Crystal  Symmetry  Case  Method  Remark  Result
In-Ga-O in the amorphous phase (In:Ga at. ratio 2:1)  -  In atom (neighbours O at 2.11, 2.16, 2.32, 2.33 and 2.38 Å; H at 1.85 Å; nearest metal In at 3.28 Å; 1.85 Å from the defect) at interstitial H (charge -1; as H on metal; nearest metals In at 1.8 Å, In at 2.0 Å, In at 2.1 Å, Ga at 3.2 Å and In at 3.5 Å)  LAK on r2SCAN geometries  such values missed their lab check, which had only other elements; a learned potential made the glass; usually not the lowest form at this charge  ¹¹⁵In quadrupole coupling C_Q (eQV_zz/h) -247 MHz; asymmetry parameter of the nuclear quadrupole interaction 0.73
C  #227  Ge at a substitutional site paired with O at a substitutional site (Ge_C–O_C), charge -1, spin 1/2, about C1 symmetry, nucleus: C with 4 C at 1.52 to 1.55 Å, 2.29 Å from the atom with the most spin  DD-PBE0 on HSE06 geometries  -  isotropic HFCC for ¹³C 56.0 MHz; axial component b of the carbon-13 hyperfine tensor (A∥ = a + 2b) 4.91 MHz; site spin magnetisation (Voronoi-cell integration) 0.046 electrons
non-crystalline In–Ga–Zn oxide with [In]:[Ga]:[Zn] = 3:2:1  -  O atom (bonded to 3 In and 1 Ga at 1.89 to 2.50 Å), defect-free, quenched sample 6  r2SCAN meta-GGA  such values missed their lab check; a learned potential made the glass; the sign means little, as η is near 1  C_Q (e²qQ/h) of ¹⁷O 2.89 MHz; asymmetry parameter of the nuclear quadrupole interaction 0.93
monoclinic ZrO2  #14  Y on the Zr site paired with a missing O atom (Y_Zr–v_O), charge 0, spin 1/2, on the O site with 3 Zr at a mean 2.09 Å, about C1 symmetry, nucleus: Zr with 6 O at 2.04 to 2.26 Å, with the most spin  r2SCAN on HSE06 geometries  not checked against measurements  ⁹¹Zr nuclear quadrupole coupling constant (NQCC) -51.0 MHz